DFT results

Task: estimate the HSE06 result for orthorhombic Ta2NbW2Mo2 (Amm2).
Answer: energy of formation -0.07 eV per atom